Compound & Space group & Theory & Result \\
\hline
Y2Cu2O2TeS & P4mm & r2SCAN & energy above the hull (EAH) 98 meV/atom; atomisation energy per atom 5.49 eV/atom; calculated density 6.11 g/cc; energy of formation including the spin-orbit interaction -2.124 eV/atom \\
CaS$_3$O$_{10}$ & P2$_1$/c & r2SCAN & first-neighbor distance r(S–O) 1.43 angstrom; first-neighbor distance r(Ca–O) 2.38 angstrom \\
Rh$_4$GeAs$_3$ & Pm & r2SCAN & C$_{abs}$/V of a small sphere in water (400–700 nm) 11 μm²/μm³; C$_{abs}$/V of a small sphere in water (700–1350 nm) 3.9 μm²/μm³ \\
Rb$_2$NaInI$_4$ (rubidium sodium indium iodide) & P2/m & r2SCAN+rVV10 & conduction-band density-of-states effective mass 0.70 m₀; effective density of states for electrons at T = 300 K 1.5e+19 per cm³; energy distance from the lowest conduction band to the next 0.71 eV; effective mass of a hole (m*$_h$) 1.9 m₀; hole density-of-states effective mass 2.4 m₀; N$_V$ (300 K) 9.6e+19 per cm³ \\
Y-Ni-In compound YNiIn$_6$ & P4/mmm & r2SCAN & imaginary part of the interband dielectric function at 0.5 eV 72; imaginary part of the interband dielectric function at 0.75 eV 57; imaginary part of the interband dielectric function at 1 eV 47; imaginary part of the interband dielectric function at 1.25 eV 33; imaginary part of the interband dielectric function at 1.5 eV 31; imaginary part of the interband dielectric function at 2 eV 34 \\
Ca-La-Pd compound CaLa$_2$Pd$_9$ & P4/mmm & r2SCAN & interband ε$_2$ averaged over 800–2500 nm 3.9 \\
Cs-Au-Sn compound Cs$_3$AuSn$_4$ & Pmmn & r2SCAN & energy above the hull (EAH) 0.0 meV/atom; atomisation energy per atom 2.74 eV/atom; calculated density 5.07 g/cc; energy of formation including the spin-orbit interaction -0.425 eV/atom \\
CsPdUS$_3$ (cesium palladium uranium sulfide) & Cmcm & HSE06 & calculated smallest direct band-gap energy E$_g$,dir 1.24 eV \\
SrZnMnF$_6$ (strontium zinc manganese fluoride) & P312 & r2SCAN+U & volume magnetization μ$_{0M}$ 0.44 T \\
PtAgTlH6 & P312 & r2SCAN & first-neighbor distance r(Pt–H) 1.65 angstrom; first-neighbor distance r(Ag–H) 2.08 angstrom; first-neighbor distance r(Tl–H) 2.54 angstrom \\
PtCrTe4 & P2/m & r2SCAN+rVV10 & shear modulus of elasticity 20.0 GPa; E 52.6 GPa; Poisson's ratio 0.31; calculated density 8.17 g/cc; bulk modulus 42.8 GPa; universal anisotropy index (5G_V/G$_R$ + K$_V$/K$_R$ − 6) 1.7 \\
Y2InSn3 & Cmmm & r2SCAN & real part of the dielectric constant at a wavelength of 633 nm -5.0; imaginary permittivity ε″ at 633 nm 18 \\